Computed values

Task: estimate the r²SCAN+U result for CsRb3V4F12 (P63/mmc).
Answer: computed smallest valence-to-conduction band separation at the same k-point 3.28 eV

Task: estimate the DFT-PBEsol result for BaAc6Sb4Te2Se (I4/mmm).
Answer: mass density 7.50 g/cm³, decomposition energy ΔEd (compound minus competing phases) 27 meV atom⁻¹ and Fermi-level density of states 0.29 per eV per atom

Task: estimate the DFT-r2SCAN result for a (10-10) slab of Ta36TlSi17C18 (P-6m2).
Answer: surface energy γ 1.9 J/m^2

Task: estimate the DFT-r2SCAN result for Er5Pd2Au (P4/ncc) (remark: 4f moments left out).
Answer: net spin moment 0.1 μ_B/atom

Task: estimate the DFT-r2SCAN result for BaAu2O2 (I41/amd).
Answer: shear modulus 17 GPa and tensile modulus 46 GPa

Q: What does derived from HSE06, and from the study of self-trapping (r²SCAN, with the carrier's self-interaction removed) give for Rb4Ba4TiNb2WO15(O2) (P1)?
A: The computed band-gap energy reduced by the depth of the small hole polaron level is 2.29 eV.

Q: What does r²SCAN+U give for ZnAl2SiO6 (R3)?
A: The mass density is 4.70 g/cm³.

Task: estimate the r²SCAN+rVV10 result for ordered Na0.5Li0.5Cu2Sn (P-3m1).
Answer: incompressibility 32 GPa

Q: What does DFT-r2SCAN give for Ba8SnO6 (Amm2)?
A: The incompressibility is 44 GPa.

Task: estimate the DFT-r2SCAN result for Cs2LiScCl6 (Fm-3m).
Answer: electronic dielectric permittivity εel (r2SCAN meta-GGA) 3.03

Q: What does DFT-r2SCAN give for CsCu6O8 (C2/m) (remark: the magnetic order is undecided)?
A: The maximum local magnetic moment is 0.52 μB and the net magnetization is 0.04 T.

Q: What does DFT-r2SCAN give for Cs2ZrTe3O12 (R-3m)?
A: The ΔEf is -1.8 eV atom⁻¹.